First-principles data

With mBJ, we obtain for Ca₃Ga₃Si₂SbO₁₄ (P321, no. 150) (remark: doubtful) a hole effective mass (harmonic mean over directions) of 5.398 m0.